Simulation summary

formula & space group & functional & remark & dissociative adsorption energy of H2O with fragments on neighboring sites, relaxed and evaluated with a machine-learned potential [eV] \\
\hline
Nb2TiC2 (0001) surface & R-3m, #166 & PET-MAD, on structures that it relaxed and DFT didn't & on (0001), next to Nb & -2.75 \\